Calculated properties

| Crystal | Theory | Remark | Thermochemical threshold E_th(0 K) [eV] |
|---|---|---|---|
| gas-phase DEA channel WO(NH2)2 + e⁻ → WO(NH2) + NH2⁻ | r²SCAN-D4//ωB97X-D3(BJ) | not checked against measurements | 3.89 |